{"formula": "diamond cubic Si", "sg": "Fd-3m", "case": "O on Si's site, charge -1, C2v symmetry, atom: the defect's O, with 2 Si as neighbours", "xc": "DFT (r2SCAN)", "angle between two O–Si bonds at the central oxygen atom [deg]": 154}